Computed values

When monoclinic La2Se4Zn [P2_1/m] is calculated with r2SCAN+rVV10 shifted to the HSE06 gap, the refractive index at long wavelengths is 2.76, the electronic permittivity is 7.62, the refractive index at 589 nm is 3.07, the birefringence at long wavelengths is 0.141, the birefringence at 589 nm is 0.124 and the onset of direct absorption at 1 per μm is 2.39 eV. We ran r2SCAN+rVV10 shifted to the HSE06 gap on monoclinic BrI2OTa [C2/m] and found that its refractive index at long wavelengths is 2.47, its electronic permittivity is 6.12, its refractive index at 589 nm is 2.85, its birefringence at long wavelengths is 0.321, its birefringence at 589 nm is 0.569 and its onset of direct absorption at 1 per μm is 2.25 eV. We ran r2SCAN+rVV10 shifted to the HSE06 gap on triclinic C17H15IO2S [P-1] and found that its refractive index at long wavelengths is 1.91, its electronic permittivity is 3.65, its refractive index at 589 nm is 2.00, its birefringence at long wavelengths is 0.541, its birefringence at 589 nm is 0.691 and its Abbe number is 11. We ran r2SCAN shifted to the HSE06 gap on Ruddlesden–Popper Ba3O7Sn2 and found that its refractive index at long wavelengths is 1.97, its electronic permittivity is 3.87, its refractive index at 589 nm is 2.01, its birefringence at long wavelengths is 0.023, its birefringence at 589 nm is 0.026 and its Abbe number is 32. When Ca2MgFeSi4O12 [C2] is calculated with r2SCAN+U shifted to the HSE06 gap, the refractive index at long wavelengths is 1.71, the electronic permittivity is 2.93, the refractive index at 589 nm is 1.73, the birefringence at long wavelengths is 0.030, the birefringence at 589 nm is 0.031 and the Abbe number is 60. We ran r2SCAN+U shifted to the HSE06 gap on monoclinic Ag2CuFeO4 [P2/m] and found that its refractive index at long wavelengths is 3.02, its electronic permittivity is 9.12, its refractive index at 589 nm is 3.36, its birefringence at long wavelengths is 0.247, its birefringence at 589 nm is 0.353 and its onset of direct absorption at 1 per μm is 1.42 eV. When rhombohedral CaCl6Li2Pb [R3] is calculated with r2SCAN shifted to the HSE06 gap with spin–orbit coupling, the refractive index at long wavelengths is 1.84, the electronic permittivity is 3.39, the refractive index at 589 nm is 1.89, the birefringence at long wavelengths is 0.028, the birefringence at 589 nm is 0.032 and the Abbe number is 25. We ran r2SCAN shifted to the HSE06 gap with spin–orbit coupling on orthorhombic HgPSbSr2 [Cmc2_1] and found that its refractive index at long wavelengths is 3.46, its electronic permittivity is 11.9, its refractive index at 589 nm is 3.86, its birefringence at long wavelengths is 0.418, its birefringence at 589 nm is 0.463 and its onset of direct absorption at 1 per μm is 0.63 eV.